crystal & system & method & remark & barrier height from the adsorbed reactant to the transition state [eV] & transition-state energy relative to the gas-phase reactant [eV] \\
\hline
reaction Al(hfac)(CH3)2* → Al(hfac)(CH3)* + CH3* on Ru(0001) & hfac: hexafluoroacetylacetonate & optB88-vdW//rev-vdW-DF2 & the same calculation in rev-vdW-DF2 missed its lab check & 0.12 & -2.62 \\